First-principles data

optB86b-vdW predicts that Sn_Sb (site 4 of 6) in a sheet of S1 Sb2 Se1 Te1 (sublattice concentration 1/18) (remark: doubtful: it includes the strain energy of another functional's geometry) has a substitution energy of 0.3 eV.